First-principles data

| compound | space group | system | measured | functional | remark | result |
|---|---|---|---|---|---|---|
| chalcopyrite CdGeAs2 | I-42d | at 2 GPa | - | rev-vdW-DF2 | - | lowest ω_opt(Γ) (< 0 if imaginary) 35.48 1/cm |
| Sb3AlNAs3 | Cm | - | - | LDA | - | lowest ω_opt(Γ) (< 0 if imaginary) 27.05 1/cm |
| Rb2VCl3F | Immm | +0.8% uniaxial strain along [001] | - | HSE06 | not the ground state | lowest ω_opt(Γ) (< 0 if imaginary) 47.52 1/cm |
| MnCoZn4 | P4/mmm | uniaxial ε_[100] = -3%, ε⊥ = 0 | - | PET-OMat-S (machine-learned potential) | - | lowest ω_opt(Γ) (< 0 if imaginary) 77.98 1/cm |
| KIrS2 | R3m | uniaxial ε_[0001] = +3%, ε⊥ = 0 | - | PET-OMAD-S+D3(BJ) (machine-learned potential) | - | lowest ω_opt(Γ) (< 0 if imaginary) 106.9 1/cm |
| CsZnGaF6 | P312 | at the lattice parameters of CsZnAlF6 | - | PBEsol | - | lowest ω_opt(Γ) (< 0 if imaginary) 61.41 1/cm; mean clamped-ion dielectric constant 2.164; zero-frequency electronic refractive index (directional average) 1.471; double refraction (ne − no) -0.018 |
| Mg2CdZn3Se6 | P3m1 | - | - | r²SCAN | - | lowest ω_opt(Γ) (< 0 if imaginary) 25.13 1/cm; mean clamped-ion dielectric constant 5.562; zero-frequency electronic refractive index (directional average) 2.358 |
| RaS2 | C2/c | - | - | PBEsol | - | lowest ω_opt(Γ) (< 0 if imaginary) 50.97 1/cm; mean clamped-ion dielectric constant 5.240; zero-frequency electronic refractive index (directional average) 2.289 |
| akimotoite (MgSiO3) | R-3 | - | MgSiO3 (enstatite, Pbca): thermal conductivity 4.34 W/(m K) (293 K) | r2SCAN+D3(BJ) | - | lowest ω_opt(Γ) (< 0 if imaginary) 299.1 1/cm; Tr(κL)/3 at 300 K 28.61 W/m·K; basal-plane (⊥ c) lattice thermal conductivity at T = 300 K 31.17 W/m·K; average κL at 300 K (isotopically pure) 29.21 W/m·K |
| ZrCo2P2 | P-3m1 | +3% uniaxial strain along [11-20], other dimensions held | - | r²SCAN | - | lowest ω_opt(Γ) (< 0 if imaginary) 152.8 1/cm |
| TiIr7 | Fm-3m | - | - | HSE06 | - | lowest ω_opt(Γ) (< 0 if imaginary) 107.7 1/cm |
| TaVNbRu | P4mm | - | - | HSE06 | - | lowest ω_opt(Γ) (< 0 if imaginary) 134.7 1/cm |
| Hf4TiS6Se4 | P3m1 | - | - | rVV10 | - | lowest ω_opt(Γ) (< 0 if imaginary) -78.08 1/cm |
| cubic inverse perovskite Ca3GeO | - | -0.75% uniaxial strain parallel to [001] | - | PET-OMat-S (machine-learned potential) | - | lowest ω_opt(Γ) (< 0 if imaginary) 104.9 1/cm |
| InAl3Sb4 | P3m1 | - | - | HSE06 | - | lowest ω_opt(Γ) (< 0 if imaginary) 35.69 1/cm |
| CsCl-type TiRu | - | -1.5% uniaxial strain parallel to [111] | - | SevenNet-l3i5 (machine-learned potential) | - | lowest ω_opt(Γ) (< 0 if imaginary) 146.8 1/cm |
| V2W3 | R-3m | - | - | MACE-MPA-0 (machine-learned potential) | - | lowest ω_opt(Γ) (< 0 if imaginary) 155.2 1/cm |
| GeS2 | I-42d | under biaxial strain of +1.2% in the (110) plane | - | PBEsol | - | lowest ω_opt(Γ) (< 0 if imaginary) 85.72 1/cm |
| RbCa2TaO5 | Immm | - | - | r²SCAN | - | lowest ω_opt(Γ) (< 0 if imaginary) 96.41 1/cm; Tr(κL)/3 at 300 K 3.715 W/m·K; average κL at 300 K (isotopically pure) 3.728 W/m·K |
| Hg2Cd2Se3Te | Pm | - | - | LDA | - | lowest ω_opt(Γ) (< 0 if imaginary) 21.07 1/cm |
| Al2PAs | Pmc21 | - | - | r²SCAN | - | lowest ω_opt(Γ) (< 0 if imaginary) 80.09 1/cm; Tr(κL)/3 at 300 K 48.98 W/m·K; average κL at 300 K (isotopically pure) 48.98 W/m·K |
| CdYAl | P63/mmc | - | - | HSE06 | - | lowest ω_opt(Γ) (< 0 if imaginary) -160.7 1/cm |
| Tl2BaSn2Te4 | C2/m | - | - | PBEsol | - | lowest ω_opt(Γ) (< 0 if imaginary) 22.72 1/cm |
| BaSrZn4In2Ga2 | Amm2 | at the lattice parameters of BaSrMg4In2Ga2 | - | PBEsol | - | lowest ω_opt(Γ) (< 0 if imaginary) 14.86 1/cm |